PBE gives tetragonal TiHf2C2N [#107] (uniaxial strain ε = -3% along [110]) a DOS within ~0.2 eV of E_F of 0.229 states/eV per atom.
PBEsol predicts that AgCu2In [F-43m] (at 4 GPa) has a DOS within ~0.2 eV of E_F of 0.261 states/eV per atom and a mean magnitude of the group velocity on the Fermi surface of 12.96 10⁵ m/s.
PBE gives monoclinic ordered PdGe0.25Si0.75 [#6] (under biaxial strain of +2.4% in the (001) plane) a DOS within ~0.2 eV of E_F of 0.247 states/eV per atom, a strain energy E_s of 10.11 meV per atom and a mean in-plane normal stress in the tension-positive convention of 4.297 GPa.
PBEsol predicts that trigonal NbSnTe4 [#156] (in the VSnTe4 lattice) has a DOS within ~0.2 eV of E_F of 0.797 states/eV per atom.